Simulation summary

We ran PBEsol on MnOsSi2 [P21, #4] (external pressure of 12 GPa) and found that its density of electronic states g(E) within roughly 0.2 eV on either side of the Fermi level is 0.654 states/eV per atom, its spin polarisation in the vicinity of the Fermi level is -23.26 % and its largest local spin magnetic moment μ_spin is 0.610 μB. We ran MS-B86bl on Fe5Co2Sn [I4/mmm] and found that its density of electronic states g(E) within roughly 0.2 eV on either side of the Fermi level is 0.648 states/eV per atom, its spin polarisation in the vicinity of the Fermi level is -46.49 % and its largest local spin magnetic moment μ_spin is 2.726 μB. We ran PBEsol+SOC on NiCu6 [R-3, #148] and found that its density of electronic states g(E) within roughly 0.2 eV on either side of the Fermi level is 0.381 states/eV per atom. We ran r2SCAN on In3GaO [Pm-3m, #221] and found that its density of electronic states g(E) within roughly 0.2 eV on either side of the Fermi level is 0.537 states/eV per atom, its C11 is 48.50 GPa, its C12 is 51.47 GPa and its C44 is -14.34 GPa.